W (110), bare, bis(ethylbenzene)molybdenum adsorbed on a full inhibitor layer of aniline (bound by aniline → C6H6N* + ½ H2; 2.0 per nm²), less one molecule per cell,, 1.48 nm² cell by transition-state theory on rev-vdW-DF2//r2SCAN+rVV10 (remark: not checked against measurements; a structure isn't fully relaxed; with estimated vibrations) → kB T² d ln k_des/dT for molecular desorption at 250 °C 3.24 eV, decadic logarithm of the molecular desorption rate constant in s⁻¹ at 150 °C -18.7, decadic logarithm of the molecular desorption rate constant in s⁻¹ at 250 °C -11.3, decadic logarithm of the molecular desorption rate constant in s⁻¹ at 350 °C -6.3
amorphous Si3N4 with 4.3×10¹⁴ cm⁻² NH2 and 4.3×10¹⁴ cm⁻² NH, triethylaluminium adsorbed, 1.16 nm² cell by transition-state theory on HSE06-D3(BJ)//r2SCAN+rVV10 (remark: not checked against measurements; one patch of a glass that a learned potential made; the slab has a lower form) → kB T² d ln k_des/dT for molecular desorption at 250 °C 1.84 eV, decadic logarithm of the molecular desorption rate constant in s⁻¹ at 150 °C -2.4, decadic logarithm of the molecular desorption rate constant in s⁻¹ at 250 °C 1.8, decadic logarithm of the molecular desorption rate constant in s⁻¹ at 350 °C 4.6, decadic logarithm of the molecular desorption rate constant in s⁻¹ at 450 °C 6.7
bare Ru(0001), bis(cyclopentadienyl)ruthenium adsorbed on a full inhibitor layer of acetic acid (bound by AcOH → C2H3O2* + ½ H2; 7.6 per nm²), less one molecule per cell,, 1.57 nm² cell by transition-state theory on r2SCAN+rVV10 (remark: not checked against measurements; with estimated vibrations) → kB T² d ln k_des/dT for molecular desorption at 250 °C 0.39 eV, base-10 logarithm of the Arrhenius A factor for non-dissociative desorption in s⁻¹ at 250 °C 16.3, decadic logarithm of the molecular desorption rate constant in s⁻¹ at 150 °C 11.6, decadic logarithm of the molecular desorption rate constant in s⁻¹ at 250 °C 12.5, decadic logarithm of the molecular desorption rate constant in s⁻¹ at 350 °C 13.1
W native oxide, modeled as a-WO3 with 4.1 OH/nm², Mo(C6H6)2 adsorbed, 1.46 nm² cell by transition-state theory on optB88-vdW//r2SCAN+rVV10 (remark: not checked against measurements; a structure isn't fully relaxed; an electron probably moves on adsorption; may be too low, as electrons probably enter the slab's coarsely sampled conduction band; one patch of a glass that a learned potential made; the adsorbed molecule is an ion) → kB T² d ln k_des/dT for molecular desorption at 250 °C 1.42 eV, decadic logarithm of the molecular desorption rate constant in s⁻¹ at 150 °C -0.4, decadic logarithm of the molecular desorption rate constant in s⁻¹ at 250 °C 2.9, decadic logarithm of the molecular desorption rate constant in s⁻¹ at 350 °C 5.0, decadic logarithm of the molecular desorption rate constant in s⁻¹ at 450 °C 6.6
Mo (110), bare, MoO2Cl2 adsorbed on a full inhibitor layer of chlorotrimethylsilane (bound by SiMe3Cl → SiC3H9* + Cl*; 2.0 per nm²), 1.54 nm² cell by transition-state theory on r2SCAN+rVV10 (remark: not checked against measurements; the inhibitors move aside, over an unknown barrier; with estimated vibrations) → kB T² d ln k_des/dT for molecular desorption at 400 °C 4.04 eV, base-10 logarithm of the Arrhenius A factor for non-dissociative desorption in s⁻¹ at 400 °C 18.2, decadic logarithm of the molecular desorption rate constant in s⁻¹ at 250 °C -20.8, decadic logarithm of the molecular desorption rate constant in s⁻¹ at 400 °C -12.1, decadic logarithm of the molecular desorption rate constant in s⁻¹ at 550 °C -6.6
methylated amorphous SiO2 (a model of SiOCH), with 2.8 Si-CH3 and 1.4 OH per nm², 2,2,6,6-tetramethyl-3,5-heptanedione (enol) adsorbed, 1.45 nm² cell by transition-state theory on HSE06-D3(BJ)//r2SCAN+rVV10 (remark: not checked against measurements; one patch of a glass that a learned potential made; the slab may have a lower form) → kB T² d ln k_des/dT for molecular desorption at 250 °C 1.04 eV, decadic logarithm of the molecular desorption rate constant in s⁻¹ at 150 °C 6.4, decadic logarithm of the molecular desorption rate constant in s⁻¹ at 250 °C 8.8, decadic logarithm of the molecular desorption rate constant in s⁻¹ at 350 °C 10.4, decadic logarithm of the molecular desorption rate constant in s⁻¹ at 450 °C 11.5
bare (100) face of TiN, MoF6 adsorbed on a full inhibitor layer of butylphosphonic acid (bound by BuPO3H2 → PC4H10O3* + ½ H2; 5.6 per nm²), 1.78 nm² cell by transition-state theory on r2SCAN+rVV10 (remark: not checked against measurements; the adsorbed precursor is ionized, so this holds only at about one per cell; with estimated vibrations) → kB T² d ln k_des/dT for molecular desorption at 400 °C 1.06 eV, base-10 logarithm of the Arrhenius A factor for non-dissociative desorption in s⁻¹ at 400 °C 15.3, decadic logarithm of the molecular desorption rate constant in s⁻¹ at 250 °C 5.1, decadic logarithm of the molecular desorption rate constant in s⁻¹ at 400 °C 7.4, decadic logarithm of the molecular desorption rate constant in s⁻¹ at 550 °C 8.8
amorphous Al2O3 with 7.2 OH per nm², HfCl4 adsorbed, 1.11 nm² cell by transition-state theory on HSE06-D3(BJ)//r2SCAN+rVV10 (remark: not checked against measurements; includes a surface proton's move; one patch of a glass that a learned potential made; the slab has a lower form) → kB T² d ln k_des/dT for molecular desorption at 250 °C 2.62 eV, decadic logarithm of the molecular desorption rate constant in s⁻¹ at 150 °C -12.9, decadic logarithm of the molecular desorption rate constant in s⁻¹ at 250 °C -6.9, decadic logarithm of the molecular desorption rate constant in s⁻¹ at 350 °C -2.9, decadic logarithm of the molecular desorption rate constant in s⁻¹ at 450 °C 0.0